Calculations on the (10-10) surface of CoPtCu4 (space group P-3m1) (4.5 Å film) with DFT-LDA yield a net magnetization of 0.3 Bohr magnetons per atom.